Calculated properties

Q: What does r²SCAN give for SrPdPt2O6 [Cmmm] (+4.5% biaxial strain in the (100) plane, other dimensions held)?
A: The lowest zone-center optical phonon frequency (negative if imaginary) is 102.6 cm⁻¹.

Task: estimate the PET-OMAD-S (machine-learned potential) result for Y2SbTe [P4/mmm].
Answer: lowest zone-center optical phonon frequency (negative if imaginary) 50.92 cm⁻¹